First-principles data

[r2SCAN] CoZnGa (Pmmm): unscreened plasma energy of free electrons = 1.84 eV, least unscreened plasma energy over polarisations = 1.77 eV, lowest plasmon = 14.35 eV, plasmonic quality −ε1/ε2 at 633 nm = 0.14, sunlight absorbed by an opaque piece = 43 %, daylight through a 10 nm film = 35 %
[r2SCAN] cubic TiVW2 (F-43m): states at Fermi level with spin-orbit coupling = 0.76 per eV per atom, cohesive energy with spin-orbit coupling = 6.15 eV/atom
[r2SCAN] orthorhombic AgCd2F8Tl (Pmmm): interband ε2 (0.5 eV) = 0.25, interband ε2 (0.75 eV) = 0.32, interband ε2 (1 eV) = 0.33, interband ε2 (1.25 eV) = 0.29, interband ε2 (1.5 eV) = 0.29, interband ε2 (2 eV) = 0.18
[r2SCAN] monoclinic Fe2ScZr6 (C2/m): electrons per atom (filled shells, Sc 3d) = 1.7, band centre from the Fermi level (filled shells, Sc 3d) = -1.43 eV, electrons per atom (filled shells, Zr 4d) = 3.2, band centre from the Fermi level (filled shells, Zr 4d) = -1.66 eV, electrons per atom (filled shells, Fe 3d) = 6.9, band centre from the Fermi level (filled shells, Fe 3d) = -1.81 eV
[r2SCAN] monoclinic LuO4Y (Cm): elastic constant (C11) = 254 GPa, elastic constant (C12) = 150 GPa, elastic constant (C13) = 112 GPa, elastic constant (C22) = 241 GPa, elastic constant (C23) = 123 GPa, elastic constant (C33) = 230 GPa
[r2SCAN] monoclinic Ba2In3Ir2Sn (Cm): nearest neighbours (Ir–Sn) = 2.74 Å, nearest neighbours (Ir–In) = 2.76 Å, nearest neighbours (Ba–Ir) = 3.17 Å
[r2SCAN] orthorhombic In3Sc2Zn (Fmmm): interband ε2 (0.5 eV) = 33, interband ε2 (0.75 eV) = 31, interband ε2 (1 eV) = 28, interband ε2 (1.25 eV) = 27, interband ε2 (1.5 eV) = 25, interband ε2 (2 eV) = 22
[r2SCAN] orthorhombic Au5GaZn (Cmcm): volume = 17.3 Å³ per atom